Calculated properties

The reaction HexSH → C6H13S* + H* (by C-H scission; HexSH = hexanethiol) on bare tungsten(110) (in-plane cell area 1.13 nm², pressure of the gas 10 Pa) was studied in transition-state theory on rev-vdW-DF2//r2SCAN+rVV10 (remark: this method missed its lab check on sticking probabilities; with estimated vibrations), where its log10 of the site-normalised net rate (s⁻¹) at 150 °C, parallel reactions not considered equals 4.3, its log10 of the site-normalised net rate (s⁻¹) at 250 °C, parallel reactions not considered equals 4.3, its log10 of the site-normalised net rate (s⁻¹) at 350 °C, parallel reactions not considered equals 4.3 and its log10 of the site-normalised net rate (s⁻¹) at 450 °C, parallel reactions not considered equals 4.3.
The reaction Zn* + 2 F* + SiH4(g) → Zn vacancy + ZnHF(g) + SiH3F(g) at a top Zn atom (originally bonded to 4 F and 1 O) on F-terminated wurtzite ZnO(10-10) with 11.9 F/nm² (1.34 nm² surface cell) was studied in HSE06-D3(BJ)//r2SCAN+rVV10 (remark: r2SCAN+rVV10 missed its lab check on which materials etch; the surface is metastable, as it has a lower form), where its overall reaction energy per atom removed equals 1.74 eV.